Computed values

formula & space group & case & functional & remark & result \\
\hline
CaLaAlO4 & I4mm, #107 & Zn incorporated on the Al sublattice, 1/5 substitution & MACE-MPA-0 (machine-learned potential) & - & ΔE_sub 5.32 eV \\
YScAl4N6 & Pm, #6 & - & PW91 & doubtful: it includes the strain energy of another functional's geometry & ΔH_mix relative to YSc5N6 (P2/m) and YAl5N6 (P2/m) 84.00 meV/atom \\
SnGeO4 & I4_1md, #109 & neutral vacant O site (next to 2 Ge and 1 Sn), 36-atom supercell, referenced to the pure elements & DFT-PBE & - & ΔE_f 3.70 eV \\
CdSnS3 & R32, #155 & Bi incorporated on the Sn sublattice, 1/6 substitution & DFT-PBEsol & doubtful & density of states N(E) averaged over approximately E_F ± 0.4 eV 0.171 states/eV per atom \\